First-principles data

- K4PtO4 (C2/m): DFT (r2SCAN) cohesive energy E<sub>c</sub> including the spin-orbit interaction 3.50 eV/atom